Computed values

Task: estimate the LC-ωPBE-D3(BJ)/SMD//B3LYP-D4 result for H3O⁺-assisted cleavage of the Si–Ge bond by HF in water for the Si(OH)3-GeH3 cluster model of SiGe (extra explicit H2O: 3, etchant: 1 mol/L, preassociated, mechanism: associative) (remark: this method missed its lab check; the change with temperature is unreliable; ωB97M-V's barriers for Ge and SiGe are far above those from measured etch rates).
Answer: common logarithm of the transition-state theory (TST) rate per bond per second with 1 molar pre-associated etchant at 80 °C -3.0

Q: What does r2SCAN ΔSCF on r2SCAN+rVV10 geometries give for an N atom (bonded to 2 C and Ta; N-C 1.45 Å, N-Ta 2.04 Å) of intact adsorbed Ta(NMe2)5 on fluorinated (-111) surface of monoclinic HfO2 with 18.3 F atoms per nm² (adsorbed at a surface density of 0.76 × 10¹⁴ per cm²) (remark: its lab check passed, but had no case like this; the surface is metastable, as it has a lower form; a bond of the surface opens)?
A: The binding energy Eb of the nitrogen 1s level with respect to the vacuum level of the surface without adsorbates (calibrated to one measured line) is 405.85 eV.

Task: estimate the r2SCAN meta-GGA result for a Ga atom (bonded to 4 O; 3.97 Å from the defect) at an O vacancy holding one H (charge +1; as H on metal; the missing O was bonded to 3 Ga; nearest metals Ga at 1.8 Å, Ga at 2.2 Å, Ga at 2.3 Å, Ga at 3.1 Å and Ga at 3.6 Å) in a-Ga2O3 (remark: not checked against measurements; a learned potential made the glass; without the cell's charged background, about 0.2 eV higher per unit of positive charge; with the core hole its sign may differ).
Answer: initial-state contribution to the Ga 1s binding energy shift from the average over Ga atoms in the defect-free film 0.41 eV and Ga 1s BE shift (initial state only, same atom, defective minus pristine) 0.31 eV

Q: What does r2SCAN ΔSCF give for the complex formed by a substitutional Zn impurity at the Ga site and a substitutional F impurity at the N site in GaN (charge +1, atom: N with 3 Ga at 1.91 to 1.93 Å and 1 Zn at 1.95 Å, 1.9 Å from the defect) (remark: such values missed their lab check)?
A: The N 1s core-level shift relative to the perfect crystal is 0.05 eV, the initial-state contribution to the N 1s core-level shift relative to the perfect crystal is 0.05 eV and the final-state term of the N 1s CLS (referenced to the defect-free bulk) is 0.00 eV.

Task: estimate the LAK on r2SCAN geometries result for an O atom (bonded to 4 In at 2.11 to 2.31 Å) in amorphous indium zinc oxide with an atomic In:Zn ratio of 5:1 (non-defective cell, melt-quench realization 5) (remark: such values missed their lab check; a learned potential made the glass).
Answer: ¹⁷O quadrupole coupling constant (C_Q) 2.44 MHz

Q: What does r2SCAN on PBEsol geometries give for randomly placed I atoms on Ir sites in Ir (space group Fm-3m) (5.8 per 100 lattice sites)?
A: The electronic density of states at the Fermi energy, N(EF) is 0.90 states/(eV atom).

Task: estimate the rev-vdW-DF2 result for an ordered monolayer of the alcohol C18H38O (R-OH → RO* + ½ H2, R = octadecyl) on uncoated TiN(100) substrate (remark: this kind of calculation missed its lab check).
Answer: most stable coverage by energy per molecule (among 3.2, 3.74 and 4.48) 4.48 molecules/nm²

Q: What does ωB97M-V/SMD//B3LYP-D4 with no outer waters give for the aqueous complex-formation reaction In(C2H4NO2)2(H2O)2⁺ + C2H4NO2⁻ = In(C2H4NO2)3⁰ + 2 H2O (ligand, in any protonation state: glycinate) (remark: this method missed its lab check; the method's mean absolute error on like measurements is 9.3 log units)?
A: The binding constant expressed as log10 K at 25 °C is 14.9 and the ΔG° of reaction at 25 °C is -85.1 kJ/mol.

Q: What does DFT-LDA give for Ruddlesden-Popper Sr4Ti3O10 with 1 Ba for Sr in 2 formula units (stress-free, space group Amm2, the ideal Ruddlesden-Popper cell's axes a ≤ b, single domain at 0 K and fixed strain) (remark: the same calculation in r2SCAN+rVV10 missed its lab check; functionals disagree over twofold along one direction)?
A: The mean static relative permittivity is 164, the a-axis static dielectric constant is 227, the zero-frequency dielectric constant for E ∥ b is 227 and the static εr along c is 36.5.

Task: estimate the TASK on r2SCAN geometries result for Si-doped diamond (Fd-3m) with [Si] = 2.8×10²¹ cm⁻³ (1.56 at.% on C sites) (periodically repeated neutral dopants, lattice constants fixed at the undoped r2SCAN values, no SOC) (remark: the same calculation in HSE06 missed its lab check; other states lie between the host-like edges).
Answer: computed ΔEg on doping (host-like band edges) -0.154 eV

Q: What does rev-vdW-DF2//r2SCAN+rVV10 give for the etch reaction GaF3(s) + 3 NH3(g) → Ga(NH2)3(g) + 3 HF(g) of GaF3 (bulk) (space group R-3c) (remark: only r2SCAN+rVV10 has a lab check's verdict)?
A: The overall reaction energy per removed atom is 3.56 eV.

Task: estimate the r2SCAN with semicore states result for an In atom (bonded to 6 O at 2.12 to 2.28 Å) in amorphous In-Ga-Zn oxide (In:Ga:Zn = 1:2:1) (defect-free, quenched sample 7) (remark: such values missed their lab check, which had only other elements; a learned potential made the glass).
Answer: ¹¹⁵In quadrupolar coupling constant C_Q 169 MHz